Computed values

With rVV10, we obtain for YCoSi$_2$ (space group Cmcm) (with the lattice vectors of LaCoSi$_2$) a DOS within ~0.2 eV of E$_F$ of 0.503 states/eV per atom, a spin polarization near E$_F$ of 22.20 % and a maximum local spin moment of 0.539 μ_B.